a free-standing (111) film of 5 cation layers cut from rhombohedral (R3) HfO2, indexed on a 5.1 × 5.1 × 5.1 Å cell, with 2 × (O replaced by 2 F) on each face per 44 Å² cell, faces named by its polarization as cut / r2SCAN+rVV10 (remark: not checked against measurements; the film left that phase as it relaxed, and what it became depends on the search) / average bond length in cation layer 1 from the positive polar surface: 2.063 Å / average bond length in cation layer 2 from the positive polar surface: 2.102 Å / average bond length in cation layer 3 from the positive polar surface: 2.104 Å / average bond length in cation layer 4 from the positive polar surface: 2.102 Å / average bond length in cation layer 5 from the positive polar surface: 2.063 Å